Simulation summary

## SnLa3Te2 (space group No. 71)
r2SCAN meta-GGA results
resistivity temperature coefficient α at 300 K: 0.35 % per K
specific electrical resistance at 77 K: 5.4 uOhm cm
electrical resistivity ρ at 300 K of a 8 nm wire oriented along the most favourable of the three axes: 46 uOhm cm
electronic mean free path λ at T = 300 K weighted by contribution to the current: 11 nm
Drude relaxation time at 300 K: 17 fs
electron thermal conductivity k_e at 300 K (WF law): 26 W/mK

## YCr(BO3)2 (space group R-3)
r²SCAN+U results
average phonon frequency of the Y atoms: 168 cm-1
average phonon frequency of the Cr atoms: 321 cm-1
average phonon frequency of the B atoms: 899 cm-1
average phonon frequency of the O atoms: 518 cm-1